Computed values

According to HSE06 on r²SCAN geometries, an O atom (bonded to 1 In, 1 Ga and 2 Zn at 1.98 to 2.28 Å) in amorphous InGaZnO4 (a-InGaZnO4) (no defects, quench #2) (remark: such values missed their lab check; a learned potential made the glass) has a ¹⁷O quadrupole coupling C_Q (eQV_zz/h) of -2.97 MHz.